Simulation summary

We ran r2SCAN on a Ge–N defect pair (GeZr–NO) in monoclinic zirconia (#14) (charge +4, at a 3-fold site of O, C1 symmetry, local vibrational mode: the 2nd highest of 2, mainly a stretch of O-N) and found that its fraction of the mode's kinetic energy localized on the defect's N atom is 0.63, its normalized kinetic energy distribution (KED) weight in the mode for a neighboring O atom 1.35 Å away from the defect's N is 0.30 and its normalized kinetic energy distribution (KED) weight in the mode for a neighboring O atom 1.29 Å away from the defect's N is 0.05. We ran r2SCAN + transition-state theory on interstitial H in amorphous In-Ga-Zn-O with an In:Ga:Zn atomic ratio of 1:4:1 (N = 174 atoms, sample 6) (remark: a learned potential made the glass; not checked against measurements) and found that its proton-to-deuteron diffusion coefficient ratio at 100 °C is 1.4, its proton-to-deuteron diffusion coefficient ratio at 300 °C is 1.3 and its proton-to-deuteron diffusion coefficient ratio at 400 °C is 1.3. We ran rev-vdW-DF2 on N(CH3)2 on (010)-oriented NiSi with a mixed Ni/Si terminating layer (crystal axes chosen so that b < a < c) and found that its shortest N–Si bond length between adsorbate and surface is 1.99 angstrom, its maximum C–H bond distance in the adsorbate is 1.11 angstrom and its maximum C–N bond distance in the adsorbate is 1.49 angstrom. We ran DD-PBE0 on HSE06 geometries on Au on Si's site next to Ga on Si's site in diamond cubic Si (Fd-3m) (charge +1, spin 1/2, about Cs symmetry) and found that its integrated spin density summed over all Au sites is 0.14 electrons, its integrated spin density summed over all Ga sites is 0.01 electrons and its integrated spin density summed over all Si sites is 0.84 electrons. We ran r2SCAN on a Zn atom (bonded to 5 O at 2.00 to 2.28 Å) in amorphous In-Ga-Zn-O (In:Ga:Zn = 3:2:1) (sample 5, generated by quenching, no defect introduced) (remark: such values missed their lab check; a learned potential made the glass) and found that its zinc-67 quadrupolar coupling C_Q is 22.2 MHz and its EFG tensor asymmetry is 0.20. When an O atom (bonded to 2 In, 1 Ga and 1 Zn; 2.78 Å from the defect) at an O vacancy holding one H (charge +1; as H on metal; the missing O was bonded to 1 In, 1 Ga and 1 Zn; nearest metals Zn at 1.9 Å, In at 2.2 Å, In at 3.0 Å, Zn at 3.1 Å and Zn at 3.1 Å) in amorphous In-Ga-Zn-O (In:Ga:Zn = 2:1:3) is calculated with HSE06 on r2SCAN geometries (remark: such values missed their lab check; a learned potential made the glass; includes a lasting rearrangement of the glass; the sign means little, as η is near 1), the ¹⁷O quadrupole coupling C_Q (eQV_zz/h) is 1.80 MHz. We ran transition-state theory on rev-vdW-DF2 on the bismuth adatom on graphene (remark: the same calculation in r2SCAN+rVV10 missed its lab check on barriers; a barrier under about 0.01 eV isn't resolved; the search for paths was incomplete; the prefactor is assumed, and may be tenfold off; only a scale, as the barrier is under 3 kT) and found that its adatom hop rate per path along the easy diffusion direction at 25 °C is 5.7e+12 s⁻¹, its adatom hop rate per path along the easy diffusion direction at 100 °C is 7.3e+12 s⁻¹, its adatom hop rate per path along the easy diffusion direction at 250 °C is 1e+13 s⁻¹ and its adatom hop rate per path along the easy diffusion direction at 400 °C is 1.4e+13 s⁻¹. When the gas-phase electron-impact dissociative ionization e + Zn(SiCl3)Cl → ZnCl⁺ + SiCl3 + 2e is calculated with CCSD(T)//ωB97X-D3(BJ) (remark: not checked against measurements), the 0 K thermochemical threshold energy is 12.03 eV. When a Ga atom (bonded to 5 O; 3.87 Å from the defect) at an O vacancy holding two H (charge +2; as one H on metal and a hydroxyl; the missing O was bonded to 3 Ga; nearest metals Ga at 1.6 Å, Ga at 2.6 Å, Ga at 3.0 Å, Ga at 3.3 Å and Ga at 3.3 Å) in a-Ga-Zn-O (cation ratio Ga:Zn = 5:1) is calculated with r2SCAN (remark: not checked against measurements; a learned potential made the glass; without the cell's charged background, about 0.2 eV higher per unit of positive charge; with the core hole its sign may differ), the Ga 1s XPS binding energy shift (initial-state approximation) referenced to the mean of all Ga sites in the defect-free film is 0.11 eV and the change in the atom's initial-state Ga 1s binding energy on introducing the defect is 0.07 eV. When the aqueous cleavage of the Al-N bond of AlCl2(H2O)-NHAl(OH)2(H2O) (a cluster model of AlN) by HF with H3O⁺ (3 further explicit waters, etchant at 1 mol/L, its parts already together, a path on which the metal first binds the new group) is calculated with B3LYP-D4/C-PCM (remark: this method missed its lab check; the metal has fewer neighbors than in many solids, so may react far more easily than its film; the metal may hold too few waters; ωB97M-V's barriers on metals are below measured ones; forms with a further bridge, which can be much lower, were left out), the G(top) − G(bottom) at 25 °C for the two points that set the ωB97M-V barrier is 42.8 kJ/mol. We ran RPBE on 6-atom Mg nucleus on an Ir(111) substrate (unreacted on the surface) (remark: the same calculation in r2SCAN+rVV10 missed its lab check) and found that its energy of the non-flat (heaped or upright) geometry referenced to the flat-lying geometry is 1.05 eV. We ran DD-r2SCAN on an O–H defect pair (O_C–H_i) in 4H-silicon carbide (k-type C site, M = 1 μB (q = 0), M = 0 μB (q = -1), metastable structure at q = 0) (remark: one vibration describes it poorly; from an extrapolated curve; such values missed their lab check) and found that its S (q = -1, from the q = 0 geometry) is 19. When Si on Al's site next to a vacancy of Al in zinc-blende AlAs (F-43m) (in its lowest form at each charge) is calculated with DD-r2SCAN (remark: not checked against measurements), the lowest principal value of the elastic dipole tensor for q = -1, E_F = E_VBM (positive = expansive) is -10.8 eV, the intermediate principal value of the force dipole tensor (elastic dipole, positive for dilation of the crystal) in the -1 charge state, E_F at the valence band top is -5.2 eV and the largest eigenvalue of the defect force-dipole tensor at charge -1, with the Fermi level at the valence band edge (positive when the defect expands the lattice) is -3.9 eV. When a 2-atom Fe cluster on monolayer MoSe2 (lowest form found, unreacted with the surface) is calculated with r2SCAN+rVV10 (remark: this method missed its lab check; rests on an intact structure that is metastable against reacting with the surface; the flat form isn't level), the per-atom dissociation energy of the supported cluster into isolated adatoms is 0.17 eV, the dissociation energy for loss of one atom as an isolated adatom is 0.34 eV, the energy per metal atom referenced to the bulk phase of the metal is 3.05 eV and the per-atom atomization energy of the supported cluster, to free atoms and the bare surface is 1.83 eV. We ran r2SCAN+rVV10 on the band of the Si-N stretch of N bonded to two C and Si (mixed with the symmetric N-C stretch of CH3 bonded to N; one mode per cell) at the reacting site after the step SiMe3(NMe2) → SiMe3* + NMe2* on pristine (0001) face of beta-Si3N4 (computational cell 1.5 nm² in area) (remark: not checked against measurements; the product may have lower forms) and found that its per-cell infrared absorption intensity for light polarized normal to the surface is 3.2 km/mol. We ran r2SCAN+rVV10 on a free-standing slab model of the anatase (I41/amd) TiO2 (110) surface containing 12 cation layers (25 Å² surface cell, 1 HF added to each of the top and bottom faces) (remark: not checked against measurements) and found that its average bond length d_avg between surface OH and its 2 coordinating cations is 1.98 angstrom and its mean QTAIM charge of surface OH with 2 nearest-neighbour cations is -0.59 e.